DFT results

According to r2SCAN+D3(BJ), Al substituting for Hf (10-fold site) in Hf3Te2 [I4/mmm] (6.67% Al) has a density of states N(E) averaged over approximately EF ± 0.4 eV of 0.501 states/eV per atom.

According to LDA, iron on the gallium site (next to 4 N) in trigonal AlGa₂N₂P [P3m1, no. 156] (1 out of 8) (remark: doubtful: it includes the strain energy of another functional's geometry) has an energy of substitution of 1.5 eV.

According to r2SCAN, La5CSe4 [I4] has a unit-cell parameter a of 9.478 Å and a c lattice constant of 6.055 Å.

According to r2SCAN, a neutral tellurium vacancy (site 2 of 3) in rhombohedral Cd₃MgSeTe₃ [R3m, no. 160] (supercell of 32 atoms) has an average outward displacement of the defect's nearest neighbors of -0.176 Å and a max. displacement of host atoms of 1.197 Å.

At the HSE06 level, the (100) surface of tetragonal AgBaSF [P4/nmm, no. 129] (t_film = 8.4 Å) shows an E_vac − E_VBM of 4.5 eV.

According to HSE06, the (001) surface of monoclinic ScSeS [C2/m, no. 12] (t_film = 5.0 Å) has a surface formation energy of 0.2 J m⁻².

At the r2SCAN+D3(BJ) level, the (010) surface of orthorhombic PdCu₅Zn₆ intermetallic [Cmmm, no. 65] (t_film = 11.4 Å) shows a surface formation energy of 2.0 J m⁻².

According to HSE03, Zr3Pd2Al [P4/mmm] has a density of states N(E) averaged over approximately EF ± 0.4 eV of 0.777 states/eV per atom.

According to r2SCAN, a neutral antimony vacancy in tetragonal titanium tantalum antimonide Ti₅TaSb₂ [P4̄m2, no. 115] (supercell of 32 atoms) has a density of states N(E) averaged over approximately EF ± 0.4 eV of 1.133 states/eV per atom.

According to HSE06, rhombohedral Ga₃NP₂ [R3, no. 146] has a calculated largest energy gap near the Fermi level of 0.315 eV and a calculated highest occupied to lowest unoccupied eigenvalue gap of 0.315 eV.

According to HSEsol, the (100) surface of Bf-titanium monoboride (t_film = 6.5 Å) has a work function of 3.8 eV.

At the HISS level, the (100) surface of orthorhombic Sc₂NiIn₂Sn₄ intermetallic [Cmmm, no. 65] (t_film = 6.3 Å) shows a work function of 4.2 eV.

At the WC level, the (010) surface of orthorhombic rubidium beryllium chloride RbBeCl₃ [Cmc2₁, no. 36] (t_film = 20.6 Å) shows an electron affinity (EA) of 1.6 eV.

According to HSE06, Te substituting for Pb (site 1 of 2) in Pb3O4 [Pbam] (16.7% Te) has a unit-cell parameter a of 7.147 Å, a cell parameter along the b axis of 9.954 Å, a c lattice constant of 3.555 Å, a mean dopant–neighbour distance over the 6 closest atoms of 2.281 Å and a relative change in volume per atom of 3.453 %.

At the r2SCAN level, tetragonal Ca₅Mg₄Y intermetallic [P4/mmm, no. 123] shows a cell volume per atom of 33 Å³ per atom.

According to LDA, monoclinic Sn₂CdO₂Br₂ [C2/m, no. 12] has a reciprocal of the direction-averaged inverse hole effective mass of 0.851 m0, a GH of 15.77 GPa, an E_VRH of 40.65 GPa and a ν_VRH of 0.289.

At the TASK level, platinum on the scandium site (site 3 of 3) in B-type scandium sesquioxide [C2/m, no. 12] (1 out of 12) shows a net spin magnetization integrated over the cell of 1 μB and a max. atomic spin moment ms of 0.621 μB.

At the r2SCAN+D3(BJ) level, barium on the strontium site in trigonal sodium strontium oxide Na₂SrO₂ [P3̄m1, no. 164] (1 out of 6) shows an energy of substitution of 0.5 eV.

At the HSE03 level, the (001) surface of pseudobrookite-type TiSc₂O₅ (t_film = 5.0 Å) shows an E_vac − E_VBM of 5.8 eV.

At the HISS level, a neutral hafnium vacancy in a sheet of HfSeHBr (supercell of 36 atoms) shows a calculated largest energy gap near the Fermi level of 2.296 eV and a calculated highest occupied to lowest unoccupied eigenvalue gap of 1.204 eV.

According to PBEsol, the (100) surface of monoclinic indium gallium aluminum phosphide InGa₂Al₃P₆ [C2, no. 5] (t_film = 5.9 Å) has a surface formation energy of 1.0 J m⁻².

At the r2SCAN level, tetragonal W₂Ir₃RhAl₂ intermetallic [I4mm, no. 107] shows a polycrystalline shear wave velocity of 3.304 km/s and a Debye temperature derived from elastic moduli of 452.2 K.

According to r2SCAN, monoclinic HgCu₂SiTe₃S [Cm, no. 8] has a formation energy referenced to the I4̄2m phases of Cu₂HgSiTe₄ and Cu₂HgSiS₄ of 23.85 meV/atom.

According to r2SCAN, tetragonal Ta₈Pt intermetallic [I4/mmm, no. 139] has a unit-cell parameter a of 9.678 Å, a c lattice constant of 3.383 Å, a ρ_calc of 17.21 g/cm^3, a nearest-neighbor distance averaged over all atoms of 2.833 Å and a shortest interatomic distance of 2.833 Å.

At the HSE06 level, the (112̄0) surface of rhombohedral FePtPdNi intermetallic [R3m, no. 160] (t_film = 5.3 Å) (remark: doubtful: it includes the strain energy of another functional's geometry) shows a surface formation energy of 1.6 J m⁻².

At the vdW-DF-C09 level, a neutral Si vacancy in Ba2SiS4 [P21/m] (28-atom cell) shows a calculated largest energy gap near the Fermi level of 1.686 eV and a calculated highest occupied to lowest unoccupied eigenvalue gap of 1.686 eV.

At the PBEsol level, cubic cobalt indium oxide Co₄InO₈ [F4̄3m, no. 216] shows a density of states N(E) averaged over approximately EF ± 0.4 eV of 0.860 states/eV per atom, a spin polarisation in the vicinity of the Fermi level of -30.33 %, a GH of 47.69 GPa, an E_VRH of 130.3 GPa, an elastic stiffness c11 of 200.0 GPa and an elastic stiffness c12 of 143.2 GPa.

At the PBEsol level, neutral antisite copper on the cobalt sublattice (next to 10 Co and 2 Cu) in tetragonal Co₈Cu intermetallic [I4/mmm, no. 139] (supercell of 27 atoms) shows a density of states N(E) averaged over approximately EF ± 0.4 eV of 1.058 states/eV per atom, a spin polarisation in the vicinity of the Fermi level of -58.25 %, a net spin magnetization integrated over the cell of 35.99 μB and a max. atomic spin moment ms of 1.654 μB.

At the PBEsol level, the (110) surface of monoclinic calcium platinum arsenide Ca₂PtAs₂ [C2/m, no. 12] (t_film = 7.9 Å) shows a surface formation energy of 1.0 J m⁻².

At the N12 level, molybdenum on the tungsten site in cubic TiTa₆W intermetallic [Pm3̄, no. 200] (1 out of 4) shows a density of states N(E) averaged over approximately EF ± 0.4 eV of 1.049 states/eV per atom.

According to HSE06, tetragonal lanthanum yttrium niobium oxide LaYNb₂O₈ [I4̄, no. 82] (remark: doubtful) has a reciprocal of the direction-averaged inverse hole effective mass of 1.855 m0.

According to LDA, a neutral Se vacancy in NiSe [P-3m1] (36-atom cell, Ni-rich) (remark: doubtful: it includes the strain energy of another functional's geometry) has an E_form of 2.3 eV.